* (110) TiVGe2Si2 surface in F222, #22, 8.2 Å slab: DFT-PBEsol calculated band gap 0.0 eV
* wurtzite AlN in P63mc, (10-10) surface, 10.8 Å film: HSE06@PBE calculated band gap 3.9 eV; vs measured: bulk AlN (2H, P63mc): band gap 6.2 eV (direct)